crystal	case	method	remark	shortest bond length Al-Al [Å]	longest bond length Al-Al [Å]	bond length Al-F (to the adsorbate) [Å]
bare Al(111)	surface Al atom (bonded to 6 Al, and to F of the adsorbate; 0.4 Å above the adsorbate-free surface's top heavy atom; one of 2 alike) beside the adsorbed product of the step MoF6 → MoF5* + F*, coverage 0.91 per nm²	r2SCAN+rVV10	the product may have lower forms	2.81	2.94	1.82